Crystal	Case	Method	Remark	Result
Ag(111) on HfO2(110) (polar orthorhombic hafnia structure)	-	r²SCAN+rVV10 with HSE06 band edges	-	electron barrier height 2.95 eV
Rh(001) on MoO2(−101) (tugarinovite structure)	-	r²SCAN+rVV10	this method failed its lab check	work of separation 2.70 J m-2; work of adhesion W_ad (at most 2γ_metal) 2.70 J m-2; contact angle 97 deg
Ba₃P₄ (110) [Fdd2] on top of CuGaO₂ (01-12) [R-3m]	-	r²SCAN+rVV10	-	work of separation 0.83 J m-2; closest atomic contact across the interface 2.45 Å; interface dipole (ID) -1.27 eV
a-Nb₀.₆Ta₀.₄O₂.₅/Ge	-	dielectric-dependent PBE0	a learned potential made the glass; this method failed its lab check	theoretical electronic band gap of the insulating layer 5.055 eV
CdTe (110) [F-43m] on top of La₂TiO₅ (001) [Pnma]	-	r²SCAN+rVV10	-	work of separation 0.45 J m-2; closest atomic contact across the interface 2.14 Å; interface dipole (ID) 0.71 eV
Ca₂Ge (100) [Pnma] on top of Ba₃V₂O₈ (0001) [R-3m]	-	r²SCAN+rVV10	-	work of separation 0.98 J m-2; closest atomic contact across the interface 2.27 Å; interface dipole (ID) 1.88 eV
W (110) deposited on Zr-terminated SrZrO₃ (010)	-	r²SCAN+rVV10 with HSE06 band edges	-	electron barrier height 1.61 eV
Y/AlSb (110) contact	-	r²SCAN with HSE06 band edges	this method failed a lab check: a barrier's change between two contacts on one III–V crystal; this method failed a lab check: a barrier's change between two nitrides or other such compounds on Si or Ge	electron barrier height 0.70 eV; hole barrier height 0.87 eV
HfS₂/In2Se3-oct heterobilayer	-	r²SCAN+rVV10 with HSE06 band edges	this method failed a lab check: barrier for holes	valence-band edge of In₂Se₃-oct above that of HfS₂ -0.037 eV
BaNb₄O₆ (001) [P4/mmm] on top of NbIr₃ (100) [Pm-3m]	-	r²SCAN+rVV10	-	work of separation 2.18 J m-2; closest atomic contact across the interface 2.15 Å; work function difference (BaNb₄O₆ minus NbIr₃) -1.50 eV
Mg on InAlP2(110)	-	r²SCAN with HSE06 band edges	this method failed a lab check: a barrier's change between two contacts on one III–V crystal; this method failed a lab check: a barrier's change between two nitrides or other such compounds on Si or Ge	electron barrier height 0.68 eV; hole barrier height 1.55 eV
Ta₂C (0001) [P-3m1] on top of Cu₃Au (111) [Pm-3m]	-	r²SCAN+rVV10	-	work of separation 4.23 J m-2; closest atomic contact across the interface 2.58 Å; work function difference (Ta₂C minus Cu₃Au) 0.06 eV
TiN (100) [Fm-3m] on top of HfSiO₄ (110) [I4₁/amd]	-	r²SCAN+rVV10	-	closest atomic contact across the interface 2.15 Å; interface dipole (ID) -1.07 eV
Ni₃P (101) [I-4] on top of SrCaSi (100) [Pnma]	-	r²SCAN+rVV10	-	closest atomic contact across the interface 2.30 Å; interface dipole (ID) 2.59 eV
crystalline Ni₃Ru in contact with a-ZrO₂, with 4.5 interfacial O atoms per nm²	-	r²SCAN with HSE06 band edges	a learned potential made the glass; doubtful	hole barrier height 2.667 eV
TbNiSb (110) [F-43m] on top of YF₃ (010) [Pnma]	-	r²SCAN+rVV10	-	work of separation 0.91 J m-2; closest atomic contact across the interface 2.30 Å; interface dipole (ID) 0.66 eV
SrHfₓSn₁₋ₓO₃ (x = 0.5)/PbZrO₃ interface on a (001) SrHf₀.₅Sn₀.₅O₃ substrate	-	a dielectric-dependent hybrid with spin–orbit coupling	-	valence-band edge of SrHf₀.₅Sn₀.₅O₃ above that of PbZrO₃ -1.498 eV; theoretical energy gap of SrHf₀.₅Sn₀.₅O₃ 6.754 eV; theoretical energy gap of PbZrO₃ 3.454 eV
HfSi₂/Si (001) contact, with Ir segregated at the interface	-	r²SCAN with HSE06 band edges	this method failed its lab check	electron barrier height 0.32 eV; hole barrier height 0.79 eV
Ni₂Si/Si (110) contact, with Se segregated at the interface	-	r²SCAN	-	γ_int 1.02 J m-2
crystalline IrNb in contact with a-HfO₂, with 7 interfacial O atoms per nm²	-	r²SCAN	a learned potential made the glass; this method failed its lab check	effective work function 4.627 eV
ML ZrSe₂ on a Co (10-10) electrode	-	r²SCAN+rVV10 with HSE06 band edges	this method failed a lab check: a barrier's change between two contacts, against spectra	electron barrier height 0.307 eV; hole barrier height 0.736 eV
AlCu in contact with a-SiO₂	-	r²SCAN with HSE06 band edges	a learned potential made the glass; doubtful	hole barrier height 5.115 eV
MgAg/β-Ga₂O₃ (001) contact	-	r²SCAN with HSE06 band edges	this method failed its lab check	electron barrier height 0.00 eV; hole barrier height 4.19 eV
As impurity on a mixed (Ge,Si) site at the interface between NiSi₀.₅Ge₀.₅(10-1) and Si₀.₅Ge₀.₅(111)	2D concentration of 1.88×10¹⁴ atoms per cm²	HSE06	an idealized interface; the same calculation in r2SCAN failed its lab check	energy at the Ge site in bulk Si₀.₅Ge₀.₅ relative to the main interface site 1.18 eV; site energy for Si-site substitution in the third atomic plane of Si₀.₅Ge₀.₅ (referenced to the main interfacial site) 0.99 eV; energy of the Ge-site substitutional defect in the first atomic layer on the NiSi₀.₅Ge₀.₅ side, relative to the primary interface site 0.00 eV; energy at the Ge site in bulk NiSi₀.₅Ge₀.₅ relative to the main interface site 0.66 eV
Nb₅Si₃/GaAs (001) contact	-	r²SCAN	-	γ_int 1.14 J m-2
crystalline Nb₃Be in contact with a-ZrO₂, with 7 interfacial O atoms per nm²	-	r²SCAN	a learned potential made the glass	vacuum work function of the electrode cleaved from the insulator 4.316 eV; work of adhesion W_ad for rigid separation 3.418 J m-2
R-3m Sb(0001) on P21/c La2SiO5(100)	-	r²SCAN+rVV10 with HSE06 band edges	this method failed a lab check: a barrier's change between two metals on one substrate	electron barrier height 3.66 eV; hole barrier height 2.58 eV
P-6m2 MoP(10-11) on P63/mmc NiAs(10-10)	-	r²SCAN+rVV10	-	work of separation 2.05 J m-2; closest atomic contact across the interface 2.22 Å; work function difference (MoP minus NiAs) -0.38 eV
NbRuSb (100) [F-43m] on top of SrS₂ (001) [I4/mcm]	-	r²SCAN+rVV10	-	work of separation 3.01 J m-2; closest atomic contact across the interface 2.44 Å; interface dipole (ID) -2.03 eV
film of FeAl₃Si₂ (001) [Pbcn] on NiCl₂ (0001) [R-3m]	-	r²SCAN+rVV10 with HSE06 band edges	this method failed a lab check: a barrier's change between two metals on one substrate	electron barrier height 1.18 eV; hole barrier height 3.05 eV
TiC (100) [Fm-3m] on top of BaZrN₂ (001) [P4/nmm]	-	r²SCAN+rVV10	-	closest atomic contact across the interface 2.18 Å; interface dipole (ID) 3.75 eV
Pb (111) deposited on Y₂Si₂O₇ (110)	-	r²SCAN+rVV10	this method failed a lab check: a work of adhesion's change between two substrates	work of separation 0.45 J m-2; work of adhesion W_ad (at most 2γ_metal) 0.45 J m-2; contact angle 92 deg